- Ta2Co (space group I4/mcm), (101) surface, 9.5 Å film: EAM (force field) surface energy 2.28 J/m2
- MoSSe (space group Cm), isolated sheet, 2-layer stack: HSE06@PBE (remark: doubtful) electron affinity χ 3.49 eV
- In5GaTe2Se4, isolated sheet: PET-OMat-S (machine-learned potential) E_mix (reference: In5GaSe6 and In5GaTe6 sheets of the same type) 8.763 meV per atom
- Ti2CN (space group R-3m), (11-20)-oriented surface, film thickness 7.5 Å: DFT-PBEsol work function φ 3.36 eV
- Mg2ZnCl6 (space group C2/m), isolated sheet, 2-layer stack: HSE06@PBE E_vac − E_VBM 9.03 eV
- zinc blende BP, neutral B-site vacancy, supercell of 54 atoms: PBE+D3(BJ) (remark: doubtful) net spin magnetic moment per cell 0.000 Bohr magnetons, largest local magnetic moment (spin contribution) 0.000 Bohr magnetons
- Cr3Si (space group Pm-3n), Ga substituting for Si, 1 in 8: DFT-PBE (remark: doubtful: it includes the strain energy of another functional's geometry) substitution energy E_sub 1.22 eV
- zinc-blende SiGe (space group F-43m), neutral Ge interstitial, 54-atom cell: DFT-HSE06 (remark: doubtful) net spin magnetic moment per cell 2 Bohr magnetons